Computed values

Formula & Space group & System & Method & Calculated band gap [eV] \\
\hline
hexagonal La2PtRhP2 & P-6m2, No. 187 & - & hybrid DFT (HSE06) & 0.00 \\
tetragonal NaMnSe2 & I-4m2, No. 119 & - & DFT (r2SCAN) & 0.00 \\
monoclinic Pb5GeTe6 & C2/m, No. 12 & - & B3LYP & 1.60 \\
W2Ti & Cmmm & on the lattice of W2Mo & r2SCAN+D3(BJ) & 0.00 \\
hexagonal NbNiCuAl & P6_3mc, No. 186 & at the lattice parameters of ZrNiCuAl & DFT-PBEsol & 0.00 \\
tetragonal Ti8CuRuRh2 & I4/mmm, No. 139 & - & hybrid DFT (HSE06) & 0.00 \\
rhombohedral CdIn2SnO6 & R3, No. 146 & - & hybrid DFT (HSE06) & 2.57 \\
cubic Y3InN & Pm-3m, No. 221 & at the lattice parameters of Sc3InN & DFT (r2SCAN) & 0.00 \\
rhombohedral LaCuPdIn & R3m, No. 160 & - & hybrid DFT (HSE06) & 0.00 \\
AuSbS2 & P-1 & - & DD-RSH-CAM & 1.62 \\
monoclinic BaSr3Mg2P4 & Cm, No. 8 & - & hybrid DFT (HSE06) & 1.90 \\
CaWO4 & I41/a & - & hybrid DFT (HSE06) & 5.83 \\